compound & symmetry & system & functional & result \\
\hline
VMoO$_5$ (vanadyl molybdate) & Cm & for T = 600 K & r²SCAN+U & frequency below which heat is carried (50%) 75 cm-1; frequency below which heat is carried (90%) 338 cm-1 \\
SrAu$_2$GeSe$_4$ & I222 & n-type carriers & HSE06 + spin-orbit coupling & highest power factor over relaxation time (with a coefficient of at least 100 microvolt per K, 300 K) 4.6 ×10¹⁰ W/(m K² s); highest power factor over relaxation time (with a coefficient of at least 100 microvolt per K, 600 K) 14 ×10¹⁰ W/(m K² s) \\
Sr$_3$P$_4$ & Fdd2 & for T = 300 K & r²SCAN+rVV10 & median free path (heat carriers) 46 nm; median speed (heat carriers) 2.7 km/s; median lifetime (heat carriers) 16 ps \\
CrMo$_2$Se$_2$S$_4$ & R3m & - & r²SCAN+rVV10 & nearest neighbours (Mo–S) 2.41 Å; nearest neighbours (Cr–Se) 2.44 Å \\